First-principles data

Within r²SCAN, RhPt2Al4 [R-3m] is found to have a bare plasma frequency ωpl of 4.85 eV, a root-mean-square Fermi velocity of 10.5 ×10⁵ m/s, a ρλ of 22.2 ×10⁻¹⁶ Ω m², a lowest Drude plasma frequency of 3.55 eV, a plasma frequency along the direction where it is highest of 5.38 eV and a ρ × λ (best axis) of 17.9 ×10⁻¹⁶ Ω m². Within r²SCAN, TiMnAs [P-62m] is found to have a bare plasma frequency ωpl of 2.39 eV, a root-mean-square Fermi velocity of 2.54 ×10⁵ m/s, a ρλ of 23.3 ×10⁻¹⁶ Ω m², a lowest Drude plasma frequency of 2.36 eV, a plasma frequency along the direction where it is highest of 2.44 eV and a ρ × λ (best axis) of 21.7 ×10⁻¹⁶ Ω m². Within r2SCAN+rVV10, In5I5Br [C2/m] is found to have a bare plasma frequency ωpl of 2.15 eV, a root-mean-square Fermi velocity of 5.21 ×10⁵ m/s, a ρλ of 56.7 ×10⁻¹⁶ Ω m², a lowest Drude plasma frequency of 1.07 eV, a plasma frequency along the direction where it is highest of 3.21 eV and a ρ × λ (best axis) of 26.0 ×10⁻¹⁶ Ω m². Within r²SCAN, CaMg4Zn2 [R-3m] is found to have a bare plasma frequency ωpl of 5.51 eV, a root-mean-square Fermi velocity of 7.32 ×10⁵ m/s, a ρλ of 12.8 ×10⁻¹⁶ Ω m², a lowest Drude plasma frequency of 4.61 eV, a plasma frequency along the direction where it is highest of 5.91 eV and a ρ × λ (best axis) of 11.3 ×10⁻¹⁶ Ω m². Within r²SCAN, Y3Mg3RhPt2 [P-62m] is found to have a bare plasma frequency ωpl of 3.06 eV, a root-mean-square Fermi velocity of 3.50 ×10⁵ m/s, a ρλ of 19.8 ×10⁻¹⁶ Ω m², a lowest Drude plasma frequency of 2.60 eV, a plasma frequency along the direction where it is highest of 3.81 eV and a ρ × λ (best axis) of 11.4 ×10⁻¹⁶ Ω m². Y2Fe2Ga2C [C2/m] was studied in r²SCAN, where its bare plasma frequency ωpl equals 2.52 eV, its root-mean-square Fermi velocity equals 2.68 ×10⁵ m/s, its ρλ equals 22.6 ×10⁻¹⁶ Ω m², its lowest Drude plasma frequency equals 1.45 eV, its plasma frequency along the direction where it is highest equals 3.42 eV and its ρ × λ (best axis) equals 13.4 ×10⁻¹⁶ Ω m². Within r²SCAN, Ca2Pt5InAl2 [P4/mbm] is found to have a bare plasma frequency ωpl of 4.97 eV, a root-mean-square Fermi velocity of 7.24 ×10⁵ m/s, a ρλ of 15.5 ×10⁻¹⁶ Ω m², a lowest Drude plasma frequency of 4.04 eV, a plasma frequency along the direction where it is highest of 6.45 eV and a ρ × λ (best axis) of 10.5 ×10⁻¹⁶ Ω m². HfZrFe10 [Pmmm] was studied in r²SCAN, where its bare plasma frequency ωpl equals 4.25 eV, its root-mean-square Fermi velocity equals 4.50 ×10⁵ m/s, its ρλ equals 13.5 ×10⁻¹⁶ Ω m², its lowest Drude plasma frequency equals 3.89 eV, its plasma frequency along the direction where it is highest equals 4.73 eV and its ρ × λ (best axis) equals 10.5 ×10⁻¹⁶ Ω m². Nb3VMo [C2/m] was studied in r²SCAN, where its bare plasma frequency ωpl equals 3.60 eV, its root-mean-square Fermi velocity equals 3.02 ×10⁵ m/s, its ρλ equals 12.8 ×10⁻¹⁶ Ω m², its lowest Drude plasma frequency equals 3.50 eV, its plasma frequency along the direction where it is highest equals 3.74 eV and its ρ × λ (best axis) equals 11.3 ×10⁻¹⁶ Ω m². Within r2SCAN+rVV10, Eu2GaI [P21/m] is found to have a bare plasma frequency ωpl of 1.22 eV, a root-mean-square Fermi velocity of 1.95 ×10⁵ m/s, a ρλ of 73.3 ×10⁻¹⁶ Ω m², a lowest Drude plasma frequency of 0.28 eV, a plasma frequency along the direction where it is highest of 1.77 eV and a ρ × λ (best axis) of 39.9 ×10⁻¹⁶ Ω m². CoNi3Cu2 [P-3m1] was studied in r²SCAN, where its bare plasma frequency ωpl equals 6.02 eV, its root-mean-square Fermi velocity equals 3.97 ×10⁵ m/s, its ρλ equals 8.08 ×10⁻¹⁶ Ω m², its lowest Drude plasma frequency equals 5.77 eV, its plasma frequency along the direction where it is highest equals 6.14 eV and its ρ × λ (best axis) equals 7.46 ×10⁻¹⁶ Ω m². Within r²SCAN, Y2CoNi3P4 [P-4m2] is found to have a bare plasma frequency ωpl of 3.49 eV, a root-mean-square Fermi velocity of 5.76 ×10⁵ m/s, a ρλ of 24.4 ×10⁻¹⁶ Ω m², a lowest Drude plasma frequency of 2.81 eV, a plasma frequency along the direction where it is highest of 3.79 eV and a ρ × λ (best axis) of 20.7 ×10⁻¹⁶ Ω m². Ta2Nb5W [I4/mmm] was studied in r²SCAN, where its bare plasma frequency ωpl equals 7.46 eV, its root-mean-square Fermi velocity equals 5.72 ×10⁵ m/s, its ρλ equals 5.35 ×10⁻¹⁶ Ω m², its lowest Drude plasma frequency equals 6.69 eV, its plasma frequency along the direction where it is highest equals 7.82 eV and its ρ × λ (best axis) equals 4.77 ×10⁻¹⁶ Ω m². ZnIn2Bi [R3m] was studied in r2SCAN+rVV10, where its bare plasma frequency ωpl equals 6.36 eV, its root-mean-square Fermi velocity equals 10.6 ×10⁵ m/s, its ρλ equals 13.7 ×10⁻¹⁶ Ω m², its lowest Drude plasma frequency equals 6.20 eV, its plasma frequency along the direction where it is highest equals 6.68 eV and its ρ × λ (best axis) equals 11.1 ×10⁻¹⁶ Ω m². Within r²SCAN, Ca2Ag3Au [Cm] is found to have a bare plasma frequency ωpl of 4.88 eV, a root-mean-square Fermi velocity of 7.86 ×10⁵ m/s, a ρλ of 17.0 ×10⁻¹⁶ Ω m², a lowest Drude plasma frequency of 4.31 eV, a plasma frequency along the direction where it is highest of 5.49 eV and a ρ × λ (best axis) of 13.4 ×10⁻¹⁶ Ω m². Within r²SCAN, CsMnN2 [Cmce] is found to have a bare plasma frequency ωpl of 1.13 eV, a root-mean-square Fermi velocity of 1.92 ×10⁵ m/s, a ρλ of 80.5 ×10⁻¹⁶ Ω m², a lowest Drude plasma frequency of 0.09 eV, a plasma frequency along the direction where it is highest of 1.66 eV and a ρ × λ (best axis) of 41.7 ×10⁻¹⁶ Ω m².